Computed values

With harmonic transition-state theory on optB88-vdW//rev-vdW-DF2, we obtain for HCHO* → CH2* + O* on acac-precovered Mo(110) (2.3 acac/nm²) (1.75 nm² cell, acac: acetylacetonate) (remark: the same calculation in rev-vdW-DF2 missed its lab check on clean surfaces' barriers; the layer has a lower arrangement that the search missed; any barrier to entering the layer is left out) a log10 γ (reaction probability per gas-phase collision with the surface, no blocking by the layer, 300 °C) of 0.0.
With harmonic transition-state theory on r2SCAN+rVV10//rev-vdW-DF2, we obtain for the surface step Ru(acac)3* → Ru(CH3C(O)CHC(CH2)O)(acac)2* + H* on a slab of Ru(0001) carrying 3.1 preadsorbed C2H5 per nm² (1.59 nm² cell, acac: acetylacetonate) (remark: the same calculation in rev-vdW-DF2 missed its lab check on clean surfaces' barriers; any barrier to entering the layer is left out; may be too fast, as any rise to the separated fragments isn't counted) a log10 γ (reaction probability per gas-phase collision with the surface, no blocking by the layer, 300 °C) of 0.0.
With harmonic transition-state theory on rev-vdW-DF2, we obtain for the reaction RhH(PF3)4* → RhH(PF3)3* + PF3* on Rh(111) precovered with 5.7 CO per nm² (1.57 nm² cell) (remark: this method missed its lab check on clean surfaces' barriers; any barrier to entering the layer is left out; may be too fast, as any rise to the separated fragments isn't counted) a log10 γ (reaction probability per gas-phase collision with the surface, no blocking by the layer, 300 °C) of 0.0.
With harmonic transition-state theory on optB88-vdW//rev-vdW-DF2, we obtain for the O2* → 2O* step on Ir(211) precovered with methylcyclopentadienyl (MeCp) at 1.6 per nm² (simulation cell of 1.82 nm² in the surface plane) (remark: the same calculation in rev-vdW-DF2 missed its lab check on clean surfaces' barriers; any barrier to entering the layer is left out; no saddle was found on the path) a log10 γ (reaction probability per gas-phase collision with the surface, no blocking by the layer, 300 °C) of 0.0.
Calculations on AlH(CH3)2(ads) → Al(CH3)2(ads) + H(ads) on RuAl(100) (Al termination, Ru precoverage 22.3 nm⁻²) (simulation cell of 1.07 nm² in the surface plane) with harmonic transition-state theory on r2SCAN+rVV10//rev-vdW-DF2 (remark: the same calculation in rev-vdW-DF2 missed its lab check on clean surfaces' barriers; the layer has a lower arrangement that the search missed; the program warned about an electronic state; the layer is metastable) yield a log10 of the probability of reaction per surface impingement from the gas at 300 °C of 0.0.